1. the reaction Co(PF3)2* → Co(PF3)* + PF3* on Al/Co-terminated CoAl(110): rev-vdW-DF2 (remark: this method missed its lab check; an earlier saddle may be higher; the saddle is mainly another motion than the bond's breaking) activation energy from the adsorbed reactant 0.24 eV